Calculated properties

hexagonal KSe [P6_3/mmc] was studied in AM05, where its ΔH_f equals -0.91 eV per atom.